Simulation summary

InSb, tellurium dopant on an antimony site, Δμ_i = 0 for all elements, relative to the elemental phases / r²SCAN+rVV10 with HSE06 band edges (remark: an unsure finite-size correction; not checked against measurements) / formation energy (E_F = E_g/2): -0.53 eV / preferred defect charge q with the electron chemical potential at mid-gap: 1 e
ZrO2 (Pca21), copper dopant on a zirconium site, Δμ_i = 0 for all elements, relative to the elemental phases / HSE (remark: a hybrid suits this metal reservoir poorly; not checked against measurements) / formation energy (E_F = E_g/2): 9.20 eV / preferred defect charge q with the electron chemical potential at mid-gap: -2 e / formation energy (charge +4, Fermi level at VBM): 8.11 eV / formation energy (charge +3, Fermi level at VBM): 8.72 eV / formation energy (charge +1, Fermi level at VBM): 10.73 eV / formation energy (charge -1, Fermi level at VBM): 13.34 eV
YAl3N4 (Cm), iron dopant on an aluminum site, ordered alloy, Wyckoff position 2a, coordinated by 4 N at an average distance of 1.96 Å, chemical potentials referenced to the elemental phases / r²SCAN with HSE06 band edges (remark: not checked against measurements) / formation energy (E_F = E_g/2): 2.92 eV / preferred defect charge q with the electron chemical potential at mid-gap: 0.00 e
GaSb, ruthenium dopant on a gallium site, Δμ_i = 0 for all elements, relative to the elemental phases / HSE (remark: an unsure finite-size correction; a hybrid suits this metal reservoir poorly; not checked against measurements) / formation energy (E_F = E_g/2): 1.89 eV / preferred defect charge q with the electron chemical potential at mid-gap: 0.00 e / formation energy (charge +1, Fermi level at VBM): 1.72 eV / formation energy (charge 0, Fermi level at VBM): 1.89 eV
GaAs, zinc dopant on a gallium site, Δμ_i = 0 for all elements, relative to the elemental phases / HSE (remark: not checked against measurements) / formation energy (E_F = E_g/2): 0.40 eV / preferred defect charge q with the electron chemical potential at mid-gap: -1 e / formation energy (charge -1, Fermi level at VBM): 1.07 eV
α-SnO (P4/nmm), Fe on Sn's site, with the pure elements as reservoirs / rev-vdW-DF2 with HSE06 band edges (remark: an unsure finite-size correction; not checked against measurements) / formation energy (E_F = E_g/2): 1.30 eV / preferred defect charge q with the electron chemical potential at mid-gap: 0.00 e
cubic Sc2O3 (Ia-3), fluorine interstitial, Δμ_i = 0 for all elements, relative to the elemental phases / HSE (remark: a lower state may be missing; not checked against measurements) / formation energy (E_F = E_g/2): -2.32 eV / preferred defect charge q with the electron chemical potential at mid-gap: -1 e / formation energy (charge -1, Fermi level at VBM): 0.54 eV
ZnTe, antimony dopant on a zinc site, Δμ_i = 0 for all elements, relative to the elemental phases / r²SCAN+rVV10 with HSE06 band edges (remark: not checked against measurements) / formation energy (E_F = E_g/2): 2.77 eV / preferred defect charge q with the electron chemical potential at mid-gap: 1 e
beta-Si3N4, strontium dopant on a silicon site, Δμ_i = 0 for all elements, relative to the elemental phases / r²SCAN with HSE06 band edges (remark: not converged with the cell's size; not checked against measurements) / formation energy (E_F = E_g/2): 4.58 eV / preferred defect charge q with the electron chemical potential at mid-gap: -2 e
HfZrO4 (P21), Cu on Hf's site, an ordered alloy, with the pure elements as reservoirs / HSE (remark: a hybrid suits this metal reservoir poorly; not checked against measurements) / formation energy (E_F = E_g/2): 9.07 eV / preferred defect charge q with the electron chemical potential at mid-gap: -2 e / formation energy (charge +3, Fermi level at VBM): 9.54 eV / formation energy (charge +1, Fermi level at VBM): 10.89 eV / formation energy (charge -1, Fermi level at VBM): 13.41 eV / formation energy (charge -2, Fermi level at VBM): 14.81 eV
InP, zinc dopant on an indium site, Δμ_i = 0 for all elements, relative to the elemental phases / HSE (remark: not checked against measurements) / formation energy (E_F = E_g/2): 0.38 eV / preferred defect charge q with the electron chemical potential at mid-gap: -1 e / formation energy (charge -1, Fermi level at VBM): 1.08 eV
hexagonal MoTe2, carbon dopant on a tellurium site, Δμ_i = 0 for all elements, relative to the elemental phases / r²SCAN+rVV10 with HSE06 band edges (remark: not checked against measurements) / formation energy (E_F = E_g/2): 2.61 eV / preferred defect charge q with the electron chemical potential at mid-gap: 0.00 e
4H-SiC (P63mc), Pb on C's site, on the 2b site with 4 Si neighbours at a mean 1.88 Å, with the pure elements as reservoirs / HSE (remark: not checked against measurements) / formation energy (E_F = E_g/2): 9.57 eV / preferred defect charge q with the electron chemical potential at mid-gap: 0.00 e / formation energy (charge +3, Fermi level at VBM): 7.63 eV / formation energy (charge +2, Fermi level at VBM): 7.89 eV / formation energy (charge +1, Fermi level at VBM): 8.50 eV / formation energy (charge 0, Fermi level at VBM): 9.57 eV
InAl7N8 (Cm), magnesium interstitial, ordered alloy, chemical potentials referenced to the elemental phases / rev-vdW-DF2 with HSE06 band edges (remark: a lower state may be missing; not checked against measurements) / formation energy (E_F = E_g/2): 2.75 eV / preferred defect charge q with the electron chemical potential at mid-gap: 2 e
ScAl7N8 (Cm), molybdenum interstitial, ordered alloy, chemical potentials referenced to the elemental phases / r²SCAN with HSE06 band edges (remark: a lower state may be missing; an unsure finite-size correction; not checked against measurements) / formation energy (E_F = E_g/2): 7.03 eV / preferred defect charge q with the electron chemical potential at mid-gap: 2 e
MgO (Fm-3m), interstitial Cl, with the pure elements as reservoirs / HSE (remark: a lower state may be missing; the guest may have taken a host atom's site; not checked against measurements) / formation energy (E_F = E_g/2): 6.85 eV / preferred defect charge q with the electron chemical potential at mid-gap: 1 e / formation energy (charge +1, Fermi level at VBM): 3.58 eV